DFT results

According to HISS, missing O atom with 2 F atoms added, near the boundary of monoclinic HfO$_2$(001) on amorphous SiO$_2$ (depth in a-SiO$_2$ = 0.6 Å, relative to interface 1) (remark: one site in one model; a metastable level in HSE06; the same calculation in HSE06 missed its lab check) has an ε(+1/0) − E$_{VBM}$ (monoclinic HfO$_2$) of 1.26 eV, an ε(0/-1) − E$_{VBM}$ (monoclinic HfO$_2$) of 6.40 eV and an ε(-1/-2) − E$_{VBM}$ (monoclinic HfO$_2$) of 5.70 eV.